Simulation summary

When cubic Rb<sub>4</sub>H<sub>3</sub>I (Pm-3m) is calculated with PET-OMAD-S (machine-learned potential) (remark: doubtful: the cell and its end members may not have kept one structure), the energy of mixing from RbI and RbH in the Fm-3m structure is 103.0 meV/atom.